We ran r²SCAN on an O vacancy with added H near the interface of amorphous Al2O3 on amorphous SiO2 (0.6 Å into the amorphous Al2O3 from interface 1) (remark: one site in one model; the glass itself may hold the carrier; the passivant doesn't stay bonded at the defect; includes a wider rearrangement of the stack; an unsure charge correction; its depth differs with its charge; the same calculation in HSE06 missed its lab check) and found that its E(+3/+1) − EV, with EV of amorphous Al₂O₃ is 0.58 eV.